Calculated properties

| Crystal | Space group | Case | Theory | Theoretical energy band gap [eV] | observed |
|---|---|---|---|---|---|
| tetragonal Sr2Zn4Ga3Sn | P-4m2, No. 115 | +2.4% biaxial strain parallel to (110), zero out-of-plane strain | r2SCAN | 0.0 | - |
| monoclinic PtS2F2 | C2/m, No. 12 | - | rev-vdW-DF2 | 0.0 | - |
| SiO2 | P1 | - | LC-ωPBE | 13.2 | SiO2 (phase not stated): band gap = 8.6 eV |
| orthorhombic Rb2Cu2STe | Amm2, No. 38 | -1.5% uniaxial deformation along [010] | PBEsol | 1.3 | - |